Simulation summary

compound  space group  case  method  remark  result
TiMnGa$_2$  I4/mmm, no. 139  -  r2SCAN  -  B$_0$ 97 GPa
GeSiS4  I-4  -  SCAN  -  net magnetization 0.00 μB/atom
CuGa$_5$O$_8$  F$\bar{4}$3m, no. 216  -  r2SCAN+rVV10  -  calculated band gap 0.00 eV
kesterite Cu$_2$BeSnSe$_4$  -  Cl in an interstitial position (Cl$_{\mathrm{i}}$)  r2SCAN, against HSE06's band edges  -  donor level below the CBM 0.60 eV; acceptor ionization energy ΔE$_A$ from the valence band edge 0.77 eV; trap depth of the deepest defect level, relative to the nearest band edge 0.60 eV
Gd8BiAl7O24  #2  -  r2SCAN  -  formation enthalpy -3.35 eV per atom
CdSnSbAs  Cc, no. 9  start: HSE06  GW (G0W0 from HSE06)  -  calculated band gap 0.16 eV
Al2MoO6  P42/mnm  -  r2SCAN  -  mean atomic volume 9.6 A^3/atom
HoBiTe$_3$  R3m, no. 160  -  HSE06  4f levels left out  calculated band gap 1.43 eV